Computed values

compound & space group & case & functional & electron affinity [eV] \\
\hline
SnHfO$_{4}$(010) surface & Cmmm & film thickness 13.6 Å & PBEsol & 5.6 \\